According to PBEsol, Ni2CaGe2 (space group I4/mmm, No. 139) has a density of states within about 0.2 eV of the Fermi level of 0.612 states/eV per atom. According to PBE, the (10-10) surface of ZrGe (space group P63/mmc) (6.6 Å film) (remark: doubtful) has a density of states within about 0.2 eV of the Fermi level of 0.386 states/eV per atom. According to revPBE, MnNb (space group R-3m, No. 166) has a density of states within about 0.2 eV of the Fermi level of 0.984 states/eV per atom and a mean Fermi velocity of 4.499 10⁵ m/s. At the optB88-vdW level, the (010) SnCa2Ge surface (space group Amm2, No. 38) (t_film = 7.1 Å) shows a density of states within about 0.2 eV of the Fermi level of 0.508 states/eV per atom. At the PBEsol level, the (0001) Ru3W surface (space group P6_3/mmc, No. 194) (t_film = 8.6 Å) shows a density of states within about 0.2 eV of the Fermi level of 1.022 states/eV per atom. According to optB88-vdW, the (100) CuCoCr surface (space group Imm2, No. 44) (t_film = 5.0 Å) (remark: doubtful) has a density of states within about 0.2 eV of the Fermi level of 1.072 states/eV per atom. At the revPBE level, Ta3Ti (space group Cmmm) shows a density of states within about 0.2 eV of the Fermi level of 1.660 states/eV per atom and a mean Fermi velocity of 3.318 10⁵ m/s. According to LDA, the (110) Ni2Pt3Co surface (space group P4/mmm, No. 123) (t_film = 7.5 Å) has a density of states within about 0.2 eV of the Fermi level of 1.461 states/eV per atom, a spin polarisation near the Fermi level of -47.33 % and a largest spin moment on one atom of 1.914 μB. At the LDA level, the (001) surface of MnP-type NiSi (space group Pnma) (5.5 Å film) shows a density of states within about 0.2 eV of the Fermi level of 0.564 states/eV per atom. According to r2SCAN, the (110) Zr5Te4 surface (space group I4/m, No. 87) (t_film = 22.8 Å) has a density of states within about 0.2 eV of the Fermi level of 0.557 states/eV per atom. According to rev-vdW-DF2, the (100) W3Ti2 surface (space group C2/m, No. 12) (t_film = 19.3 Å) has a density of states within about 0.2 eV of the Fermi level of 1.124 states/eV per atom. At the rev-vdW-DF2 level, a (110) thin film of Rh (about 8 Å thick, with iron in place of the outermost rhodium) shows a density of states within about 0.2 eV of the Fermi level of 1.343 states/eV per atom, a spin polarisation near the Fermi level of -13.32 % and a largest spin moment on one atom of 2.998 μB. At the PBE level, a (11-20) thin film of NbB2 (about 9 Å thick, with tungsten in place of the outermost niobium) shows a density of states within about 0.2 eV of the Fermi level of 0.391 states/eV per atom. At the PBE level, a (11-20) film of HfSn (about 8 Å thick, with Be for the outermost Hf) shows a density of states within about 0.2 eV of the Fermi level of 0.715 states/eV per atom. At the PBE level, the (10-10) TiWN2 surface (space group P-3m1, No. 164) (t_film = 9.9 Å) shows a density of states within about 0.2 eV of the Fermi level of 0.372 states/eV per atom. At the PBEsol level, the (110) TaNbC2 surface (space group P4/mmm, No. 123) (t_film = 4.4 Å) shows a density of states within about 0.2 eV of the Fermi level of 0.391 states/eV per atom. At the PBEsol level, the (11-20) NiTeSe surface (space group P3m1, No. 156) (t_film = 9.2 Å) shows a density of states within about 0.2 eV of the Fermi level of 0.514 states/eV per atom. At the r2SCAN+rVV10 level, O1-CoO2 (space group P-3m1) shows a density of states within about 0.2 eV of the Fermi level of 0.664 states/eV per atom, a mean Fermi velocity of 1.802 10⁵ m/s, a spin polarisation near the Fermi level of -94.83 % and a largest spin moment on one atom of 0.700 μB. According to PBEsol, the (110) rock-salt TaC surface (space group Fm-3m, No. 225) (t_film = 4.8 Å) has a density of states within about 0.2 eV of the Fermi level of 0.666 states/eV per atom. According to r2SCAN, β-Pt2Si has a density of states within about 0.2 eV of the Fermi level of 0.199 states/eV per atom. According to LDA, Ta2PdS4Se2 (space group C2/m, No. 12) has a density of states within about 0.2 eV of the Fermi level of 0.185 states/eV per atom. At the PBE level, the (11-20) AlAg surface (space group P-6m2, No. 187) (t_film = 5.8 Å) (remark: doubtful) shows a density of states within about 0.2 eV of the Fermi level of 0.337 states/eV per atom. At the vdW-DF-cx level, Ni2GeSi (space group Pmm2, No. 25) shows a density of states within about 0.2 eV of the Fermi level of 0.321 states/eV per atom and a mean Fermi velocity of 5.745 10⁵ m/s. At the LDA level, a two-dimensional (2D) nanosheet of 3R-NbS2 (number of layers: 3) shows a density of states within about 0.2 eV of the Fermi level of 0.905 states/eV per atom.